First-principles data

A surface O atom (bonded to 2 H and 2 La; donating 2 H bonds to O; 0.2 Å above the adsorbate-free surface's top heavy atom) beside reacted SiH2I2 (split into H2ISi (on O) and I (on La)) on hydroxylated hexagonal La2O3(0001) with a surface OH concentration of 10.0 × 10¹⁴ cm⁻² (θ = 0.83 nm⁻²) was studied in r2SCAN+rVV10 (remark: one of several forms of this termination; the surface is metastable, as it has a lower form; other products may be lower), where its min. O-H bond distance equals 0.97 angstrom, its longest O-H bond distance equals 1.02 angstrom, its min. O-La bond distance equals 2.58 angstrom, its longest O-La bond distance equals 3.00 angstrom and its min. donated HB length (H···O) equals 1.53 angstrom.